Simulation summary

Task: estimate the r2SCAN+SOC result for ZnAgCuPt6 (space group Fmm2, no. 42) (remark: doubtful: it includes the strain energy of another functional's geometry).
Answer: energy of mixing from Pt6Cu2Zn and Pt6Ag2Zn in the Fmmm structure 16.34 meV/atom